DFT results

1. Hf₂CN (P4/nmm, no. 129), 4/4 superlattice: PET-MAD-S 1.6 (machine-learned potential) mean atomic volume 12.1 Å³ per atom